First-principles data

[r²SCAN+rVV10] a-HfO2 with an OH site density of 6.7 sites/nm², reaction O-H* + HfCl4 → O-HfCl3* + HCl at a full inhibitor layer of CF3C2H4SH (bound by CF3C2H4SH + OH* → C3H4SF3* + H2O; 3.3 per nm²), 1.19 nm² periodic slab model (remark: an unconfirmed saddle; one patch of a glass that a learned potential made): transition-state H–Cl distance (reacting atoms) = 1.38 Å, transition-state Hf–O distance (reacting atoms) = 1.99 Å, transition-state O–H distance (reacting atoms) = 1.55 Å, transition-state Hf–Cl distance (reacting atoms) = 4.07 Å